## clean Al(110) + 4.4 F/nm², recoil ejection of AlF2 from the surface, kick along the outward normal to the group AlF2 as a whole, which has 2 Al-F bonds to the surface and whose Al lies 1.43 Å below the highest atom, 0.90 nm² cell at 0 K
r2SCAN results
mean length of its Al-F bonds to the surface before the kick: 1.75 Å
mean internal Al-F bond length of the group before the kick: 1.65 Å
sum of Bader charges over the group's atoms prior to recoil: 0.81 e
Bader charge on the kicked Al atom before the kick: 2.51 e
avg. Bader charge (bonded F neighbors, pre-kick): -0.93 e